DFT (r2SCAN) gives O interstitial near the amorphous ZrO2/amorphous Al2O3 interface (depth 4.4 Å in amorphous ZrO2 measured from interface 2, bonds to 2 O and 1 Zr in the +2 charge state and to 3 Zr in the -2 state) (remark: one site in one model; the glass itself may hold the carrier; the same calculation in HSE06 missed its lab check) a transition level above valence band of amorphous ZrO2 (+1/0) of 0.48 eV.